Task: estimate the r²SCAN+rVV10 result for a 3-atom silver nucleus on the clean monoclinic HfO2(-111) surface (no reaction with the surface) (remark: this method missed its lab check).
Answer: energy of the heaped or upright form less the flat-lying form 0.32 eV

Q: What does r²SCAN+rVV10 give for the Rh_3 cluster on Ru(0001) with a 1/4 ML (2×2) O overlayer in hcp hollow sites (no reaction with the surface) (remark: this method missed its lab check; rests on an intact structure that is metastable against reacting with the surface; the slab's magnetism may be an artefact)?
A: The energy of the heaped or upright form less the flat-lying form is 2.13 eV.

Q: What does rev-vdW-DF2 give for Au_4 on monolayer h-BN (no reaction with the surface) (remark: the same calculation in r2SCAN+rVV10 missed its lab check; the flat form may be barely stable, or a saddle)?
A: The energy of the heaped or upright form less the flat-lying form is -0.57 eV.

Task: estimate the PBEsol result for a 6-atom Cu cluster on β-Si3N4(0001) with 6.0 Si-H and 6.0 NH per nm² (unreacted with the surface) (remark: the same calculation in r2SCAN+rVV10 missed its lab check; rests on an intact structure that is metastable against reacting with the surface; the flat form isn't level).
Answer: energy of the heaped or upright form less the flat-lying form -0.91 eV

Q: What does PBEsol give for a 4-atom Rh cluster on α-cristobalite SiO2(101) with 2.4 OSiMe3 and 2.4 OH per nm² (unreacted with the surface) (remark: the same calculation in r2SCAN+rVV10 missed its lab check; may include a change of the surface itself; an atom lies within the surface; rests on an intact structure that is metastable against reacting with the surface; the flat form isn't level)?
A: The energy of the heaped or upright form less the flat-lying form is -0.86 eV.

Task: estimate the HSE06+D3(BJ)//r²SCAN+rVV10 result for a 6-atom Ru cluster on bare AlN(10-10) (unreacted with the surface) (remark: the same calculation in r2SCAN+rVV10 missed its lab check; a larger cell may hold a lower, longer shape; the program warned about an electronic state; the flat form isn't level).
Answer: energy of the heaped or upright form less the flat-lying form 0.98 eV

Q: What does PBEsol give for a 4-atom Au cluster on TiN(111) capped by 1 ML NH occupying the N sites of the following layer (no reaction with the surface) (remark: the same calculation in r2SCAN+rVV10 missed its lab check; a larger cell may hold a lower, longer shape; an idealized termination)?
A: The energy of the heaped or upright form less the flat-lying form is -0.21 eV.

Q: What does RPBE give for a 6-atom Bi cluster on Mo(110) (unreacted with the surface) (remark: the same calculation in r2SCAN+rVV10 missed its lab check)?
A: The energy of the heaped or upright form less the flat-lying form is 4.14 eV.